1. C9H10N4O2S in P-1, #2: r²SCAN+rVV10 formation energy -0.19 eV/atom